Calculated properties

damiaoite (PtIn<sub>2</sub>), (111)-oriented surface, 14.7 Å slab
functional: GGA-PBE
remark: doubtful: it includes the strain energy of another functional's geometry
surface formation energy: 0.7 J/m^2

MgCdZn<sub>2</sub>O<sub>4</sub> (110) (space group Amm2, orthorhombic), 7.7 Å slab
functional: MACE-MPA-0 (machine-learned potential)
surface formation energy: 1.0 J/m^2

GeSiO<sub>4</sub> (010) (space group P2<sub>1</sub>/c, monoclinic), 4.3 Å slab
functional: GGA-PBEsol
surface formation energy: 1.1 J/m^2

Ti2CO (space group R-3m), (11-20) surface, 9.0 Å film
functional: PBE+U
remark: doubtful: it includes the strain energy of another functional's geometry
surface formation energy: 2.4 J/m^2